DFT results

With r2SCAN+rVV10, we obtain for TaPt2 [Cmcm] (element: Ta) a Vzz(Ta) of -8.39 10²¹ V/m², a tantalum quadrupole asymmetry parameter of 0.00, a ¹⁸¹Ta NQCC of 643.24 MHz and a frequency of the uppermost line in the ¹⁸¹Ta NQR spectrum of 137.84 MHz.